Calculated properties

* hexagonal lanthana, carbon on the oxygen site, μ_tot(q = +6) = 0 μB, μ_tot(q = +5) = 1 μB, q = +5 in a metastable atomic configuration: r2SCAN (remark: it has rearranged away from the named sites; one charge is never the lowest (negative U); an unsure charge correction; one vibration describes it poorly; the host also self-traps holes; such values missed their lab check) luminescence band width at 0 K for capture of a hole by the defect with charge +5 0.37 eV
* a-SiOₓ (x = 1.75, Si40O70 model), reaction Si-O + HBr → Si-Br + H-O of one molecule with one Si-O bond, TS structure for a 1.63 Å scissile bond chosen as representative, where the attacked silicon has 4 O ligands and the leaving oxygen binds 2 Si at 137° to the bond: r²SCAN+rVV10 (remark: the glass is a bond-switching model) attacked-Si Bader charge 3.17 e, AIM charge on the departing oxygen atom -1.55 e, net Bader charge on the reacting molecule's Br -0.65 e, partial charge (Bader) on the transferred H 0.66 e
* fluorinated anatase TiO2(001) with 4.7 terminal F per nm², etch step HCl(g) → Cl (on 1 Ti) + H (on 1 O), with the surface's Ti-F formed (HCl splitting its H-Cl bond, starting over Ti and O), lateral cell area of 1.28 nm²: r²SCAN+rVV10 Bader charge of the reacting Ti atom at the transition state 2.34 e, Bader charge of the reacting O atom at the transition state -1.11 e, Bader charge of the reacting Cl atom at the transition state -0.43 e, Bader charge of the reacting H atom at the transition state 0.45 e
* Ge substituting for Al at the Σ5 (310)[001] symmetric tilt grain boundary in CsCl-type RhAl, one solute atom per 0.84 nm²: r2SCAN (remark: not checked against measurements) energy change on moving the solute from a substitutional site in bulk RhAl to the most stable segregation site -0.74 eV
* SiH(CH3)3* → SiH(CH3)2* + CH3* on Ir(111) with 7.8 CH3/nm² preadsorbed, simulation cell of 1.03 nm² in the surface plane: harmonic transition-state theory on optB88-vdW//rev-vdW-DF2 (remark: the same calculation in rev-vdW-DF2 missed its lab check on clean surfaces' barriers; only an estimate, as no saddle converged; may be too fast, as any rise to the separated fragments isn't counted) log10 of the forward rate coefficient in s⁻¹ at 200 °C -20.6, log10 of the forward rate coefficient in s⁻¹ at 300 °C -15.1, log10 of the forward rate coefficient in s⁻¹ at 400 °C -11.2, base-10 logarithm of the reaction probability per incident gas molecule at 300 °C, if not blocked by the layer -26.8
* α-cristobalite SiO2(101) surface with 4.9 single silanol groups per nm², gain peak (mostly the antisymmetric C-H stretch of CH3 bonded to N) in the infrared difference spectrum (after less before, reacting groups only, field normal to the surface, 20 cm-1 line width) of the step Zn-O-H* + Hf(NMe2)4 → Zn-O-Hf(NMe2)3* + HNMe2 (earlier: ZnMe2 binds at O-H and loses Me as CH4, then H2O replaces the grafted group's Me with OH, releasing CH4), lateral cell size 1.6 nm²: r²SCAN+rVV10 (remark: not checked against measurements; the product may have lower forms) per-cell gain in infrared absorption intensity, given as that of one equally tall line 31 km/mol
* dissociation of adsorbed SiCl2CH3 to adsorbed SiClCH3 and Cl on Sc/Si-terminated ScSi(010) (unit cell with c < a < b): harmonic transition-state theory on rev-vdW-DF2 (remark: this method missed its lab check on barriers; no saddle was found on the path; a reactant or product has no intact minimum; further bonds break past the saddle) log10 of the forward rate coefficient in s⁻¹ at 200 °C 12.9, log10 of the forward rate coefficient in s⁻¹ at 300 °C 13.0, log10 of the forward rate coefficient in s⁻¹ at 400 °C 13.1
* zincblende indium(III) phosphide [No. 216], gold on the indium site, in the q = -2 charge state: r2SCAN ⟨q_Bader⟩ over 4 P atoms at 2.4 Å from the defect centre -0.62 e, ⟨q_Bader⟩ over 11 In atoms at 4.1 Å from the defect centre 0.81 e